Simulation summary

According to DFT (r2SCAN), a neutral Ta-on-Al antisite (next to 6 Al and 6 Ta) in ZrTa3Al2C2 (space group P3m1, #156) (supercell of 32 atoms) has a mean outward NN displacement Δr around the defect of 0.022 Å and a maximum host-atom displacement of 0.066 Å.

At the r2SCAN+D3(BJ) level, a neutral S vacancy (site 2 of 3) in W3MoS3Se5 (space group P3m1) (36-atom cell) shows a mean outward NN displacement Δr around the defect of -0.022 Å and a maximum host-atom displacement of 0.055 Å.

According to DFT (r2SCAN), a neutral P vacancy defect (site 3 of 5) in TaNb3P4 (space group P1, #1) (supercell of 32 atoms) has a mean outward NN displacement Δr around the defect of 0.019 Å and a maximum host-atom displacement of 0.062 Å.

At the DFT (r2SCAN) level, a neutral Al vacancy defect in Sc2Ga8Al (space group P4/mmm, #123) (supercell of 44 atoms) shows a mean outward NN displacement Δr around the defect of -0.171 Å and a maximum host-atom displacement of 0.190 Å.

According to DFT (r2SCAN), a neutral Mo vacancy in Ti3Mo2Cu (space group P4/mmm) (24-atom cell) has a mean outward NN displacement Δr around the defect of 0.006 Å and a maximum host-atom displacement of 0.054 Å.

According to DFT (r2SCAN), a neutral Pt vacancy (next to 4 Mg and 8 Pt) in MgPt6Sn (space group P4/mmm) (32-atom cell) has a mean outward NN displacement Δr around the defect of -0.040 Å and a maximum host-atom displacement of 0.101 Å.

At the DFT (r2SCAN) level, a neutral Sn-on-Si antisite (site 5 of 6) in SnSi3C2Ge2 (space group Pm, #6) (supercell of 32 atoms) shows a mean outward NN displacement Δr around the defect of 0.198 Å and a maximum host-atom displacement of 0.209 Å.

At the DFT (r2SCAN) level, a neutral Rb vacancy defect (17-fold site) in Rb2ZnAsH (space group P21/m, #11) (supercell of 30 atoms) (remark: doubtful: a label or description may not fit the structure that was computed) shows a mean outward NN displacement Δr around the defect of 0.154 Å.

At the hybrid DFT (HSE06) level, a neutral F vacancy in CsNaPbF6 (space group P312) (27-atom cell) shows a mean outward NN displacement Δr around the defect of 0.219 Å and a maximum host-atom displacement of 0.355 Å.

According to DFT (r2SCAN), a neutral Ag vacancy in Sc4AgGa2Al (space group R-3m) (32-atom cell) has a mean outward NN displacement Δr around the defect of -0.086 Å and a maximum host-atom displacement of 0.100 Å.

At the DFT (r2SCAN) level, a neutral Fe vacancy defect (site 3 of 3) in Ti4Fe3Pd (space group P4/mmm, #123) (supercell of 32 atoms) (remark: doubtful) shows a mean outward NN displacement Δr around the defect of -0.037 Å and a maximum host-atom displacement of 0.038 Å.

At the DFT (r2SCAN) level, a neutral O vacancy defect (next to 2 Ti) in Ba2TiNbO6 (space group P4/mmm, #123) (supercell of 30 atoms) shows a mean outward NN displacement Δr around the defect of 0.131 Å and a maximum host-atom displacement of 0.131 Å.

According to DFT (r2SCAN), a neutral Tl vacancy defect (site 2 of 2) in ScTl2BiSe4 (space group P2/m, #10) (supercell of 32 atoms) has a mean outward NN displacement Δr around the defect of -0.001 Å and a maximum host-atom displacement of 0.128 Å.

According to DFT (r2SCAN), a neutral C vacancy defect in Ti5Al2CN2 (space group R-3m, #166) (supercell of 40 atoms) has a mean outward NN displacement Δr around the defect of 0.065 Å and a maximum host-atom displacement of 0.065 Å.

At the r2SCAN+D3(BJ) level, a neutral Se vacancy defect (next to 3 In and 1 Zn) in Zn3In2Se6 (space group P3m1, #156) (supercell of 33 atoms) shows a mean outward NN displacement Δr around the defect of 0.124 Å and a maximum host-atom displacement of 1.647 Å.

According to DFT (r2SCAN), a neutral Cu-on-Ag antisite in AgCu4In (space group F-43m) (24-atom cell) has a mean outward NN displacement Δr around the defect of -0.028 Å and a maximum host-atom displacement of 0.047 Å.